At the HSE06 with spin–orbit coupling level, AgTaS3 in Cmcm shows an undoped electrical conductivity over relaxation time along the c axis at 300 K of 0.00073 ×10¹⁸ per Ω m s, an undoped electrical conductivity over relaxation time along the c axis at 600 K of 0.10 ×10¹⁸ per Ω m s and an undoped electrical conductivity over relaxation time along the c axis at 900 K of 0.67 ×10¹⁸ per Ω m s.
At the r²SCAN level, LiEuO2 in Pnma (at 300 K) shows a median heat-carrier MFP of 31 nm, a thermal-conductivity-weighted median phonon group velocity of 2.6 km/s and a median lifetime of heat-carrying phonons of 8.8 ps.